First-principles data

compound  space group  system  functional  remark  result
HoScO3  Pnma  holes  HSE06  -  Seebeck coefficient S at T = 900 K and doping concentration 1e+18 cm⁻³ 778 μV K⁻¹; Seebeck coefficient S at T = 900 K and doping concentration 1e+19 cm⁻³ 580 μV K⁻¹; Seebeck coefficient S at T = 900 K and doping concentration 1e+20 cm⁻³ 384 μV K⁻¹; Seebeck coefficient S at T = 900 K and doping concentration 1e+21 cm⁻³ 203 μV K⁻¹
MgSeTeZn  R3m  -  r²SCAN  -  temperature derivative of the valence band maximum energy at 300 K without thermal expansion 0.28 meV/K; zero-point shift ΔE_VBM without lattice expansion 44 meV; electron–phonon renormalisation of the valence band maximum at 300 K with fixed lattice parameters 107 meV
pseudobrookite Ga2O5Ti  -  -  r²SCAN  -  highest infrared-active longitudinal optical mode frequency 867 cm-1
Al2GeO4  Ama2  at a temperature of 600 K  r²SCAN  -  a-axis lattice thermal conductivity of a single 100 nm grain 3.5 W/(m K); lattice thermal conductivity along the b axis within a single 100 nm grain 3.3 W/(m K); lattice thermal conductivity along the c axis within a single 100 nm grain 4.9 W/(m K)
S3SbSc  P21/m  p-type transport  r2SCAN+SOC  The undoped crystal's own electrons and holes change the coefficient by 10 μV/K or more up to 10¹⁸ per cm³ at 900 K, and the second set's often at heavier doping and lower temperature too. Those values hang on the gap, and on giving electrons and holes the same relaxation time. r2SCAN usually makes a gap too narrow. HSE06 gives these bands a gap of 1.31 eV  Seebeck coefficient S at T = 600 K and doping concentration 1e+18 cm⁻³ 534 μV K⁻¹; Seebeck coefficient S at T = 600 K and doping concentration 1e+19 cm⁻³ 337 μV K⁻¹; Seebeck coefficient S at T = 600 K and doping concentration 1e+20 cm⁻³ 154 μV K⁻¹; Seebeck coefficient S at T = 600 K and doping concentration 1e+21 cm⁻³ 39 μV K⁻¹
InRhF6  R-3  at 300 K  r²SCAN  -  median mean free path Λ of thermal energy carriers 32 nm; median velocity of the phonons responsible for heat conduction 3.0 km/s; median lifetime of heat-carrying phonons 10 ps
MoS4W  P-6m2  -  r2SCAN+rVV10  -  rms displacement of W along c at 298 K 0.074 Å; W RMS displacement ⊥ c at 298 K 0.055 Å; rms displacement of Mo along c at 298 K 0.076 Å; Mo RMS displacement ⊥ c at 298 K 0.057 Å; rms displacement of S along c at 298 K 0.079 Å; S RMS displacement ⊥ c at 298 K 0.071 Å
Cu2HgS4Si  I-42m  conduction electrons  r2SCAN+SOC  The undoped crystal's own electrons and holes change the coefficient by 10 μV/K or more up to 10¹⁸ per cm³ at 900 K, and the second set's often at heavier doping and lower temperature too. Those values hang on the gap, and on giving electrons and holes the same relaxation time. r2SCAN usually makes a gap too narrow. HSE06 gives these bands a gap of 1.56 eV  Seebeck coefficient S at T = 600 K and doping concentration 1e+18 cm⁻³ -384 μV K⁻¹; Seebeck coefficient S at T = 600 K and doping concentration 1e+19 cm⁻³ -202 μV K⁻¹; Seebeck coefficient S at T = 600 K and doping concentration 1e+20 cm⁻³ -99 μV K⁻¹
Cr2O6Sr3  I4/mmm  -  r2SCAN+U  may be too low, without LO-TO splitting  maximum phonon wavenumber 688 cm-1
Ge3O12Sb4  I-43d  conduction electrons  HSE06+SOC  -  Seebeck coefficient S at T = 300 K and doping concentration 1e+18 cm⁻³ -682 μV K⁻¹; Seebeck coefficient S at T = 300 K and doping concentration 1e+19 cm⁻³ -484 μV K⁻¹; Seebeck coefficient S at T = 300 K and doping concentration 1e+20 cm⁻³ -290 μV K⁻¹; Seebeck coefficient S at T = 300 K and doping concentration 1e+21 cm⁻³ -107 μV K⁻¹
Ga2Ge2O7  C2/m  holes  r2SCAN+SOC  -  Seebeck coefficient S at T = 900 K and doping concentration 1e+18 cm⁻³ 862 μV K⁻¹; Seebeck coefficient S at T = 900 K and doping concentration 1e+19 cm⁻³ 664 μV K⁻¹; Seebeck coefficient S at T = 900 K and doping concentration 1e+20 cm⁻³ 466 μV K⁻¹; Seebeck coefficient S at T = 900 K and doping concentration 1e+21 cm⁻³ 269 μV K⁻¹
MnO13Te6  R-3  at a temperature of 300 K  r2SCAN+U  -  cubic force at classical thermal amplitudes (% of harmonic) 15; percentage contribution of four-phonon processes to the scattering of heat-carrying phonons 12; wave-like tunneling share of κL in percent 33
BaH8Mg2Os  P42/mmc  -  r²SCAN  -  band center of the strongest IR absorption 1708 cm-1; maximum IR mode intensity 2496 km/mol; total integrated IR intensity 11635 km/mol; highest infrared-active longitudinal optical mode frequency 1811 cm-1
WS2  P-6m2  -  HSE06+SOC  -  intrinsic thermopower at 900 K -168 μV K⁻¹
AsP5  Cm  -  r2SCAN+rVV10  -  mean As on-site force constant 174 N/m; mean P on-site force constant 183 N/m
rhodium phosphate (RhPO4)  Imma  conduction electrons  HSE06+SOC  -  maximum power factor divided by relaxation time at 300 K 27 ×10¹⁰ W/(m K² s); maximum power factor divided by relaxation time at 600 K 36 ×10¹⁰ W/(m K² s); maximum power factor divided by relaxation time at 900 K 37 ×10¹⁰ W/(m K² s)
AlBiO3  P4mm  -  r²SCAN  -  phonon frequency ω of the mode with the highest Raman intensity 280 cm-1; area % of the strongest Raman peak 69; scattering efficiency per unit path length and solid angle of the strongest Raman peak 460 ×10⁻⁹ per cm per sr; Raman efficiency (total) 670 ×10⁻⁹ per cm per sr; mean ε∞ 5.22
TlAcI  R-3m  -  r2SCAN+rVV10  -  rms displacement of Tl along c at 298 K 0.124 Å; Tl RMS displacement ⊥ c at 298 K 0.108 Å; rms displacement of Ac along c at 298 K 0.121 Å; Ac RMS displacement ⊥ c at 298 K 0.106 Å; rms displacement of I along c at 298 K 0.127 Å; I RMS displacement ⊥ c at 298 K 0.140 Å
F7PaRb2  C2/c  conduction electrons  HSE06+SOC  The electrons are so heavy that they may hop rather than move in bands, which the calculation assumes  maximum power factor divided by relaxation time at 300 K 0.70 ×10¹⁰ W/(m K² s); maximum power factor divided by relaxation time at 600 K 0.67 ×10¹⁰ W/(m K² s); maximum power factor divided by relaxation time at 900 K 0.58 ×10¹⁰ W/(m K² s)
GeO2N  Pm  -  r2SCAN+rVV10  without LO-TO splitting  highest Γ-point phonon frequency 2409 cm-1
CdMgS2  P-4m2  conduction electrons  r2SCAN+SOC  -  Seebeck coefficient S at T = 600 K and doping concentration 1e+18 cm⁻³ -399 μV K⁻¹; Seebeck coefficient S at T = 600 K and doping concentration 1e+19 cm⁻³ -209 μV K⁻¹; Seebeck coefficient S at T = 600 K and doping concentration 1e+20 cm⁻³ -69 μV K⁻¹
GaYZn  P63/mmc  -  r²SCAN  has imaginary modes  wavenumber of the most imaginary phonon mode -98 cm-1; maximum phonon wavenumber 240 cm-1
Ag6SnTe4  Fmm2  -  r2SCAN+rVV10  may be too low, without LO-TO splitting  maximum phonon wavenumber 160 cm-1
ZnAlCr4S8  F-43m  at 600 K  r²SCAN  -  cutoff frequency for 50% of the phonon heat transport in 100 nm grains 75 cm-1; cutoff frequency for 90% of the phonon heat transport in 100 nm grains 196 cm-1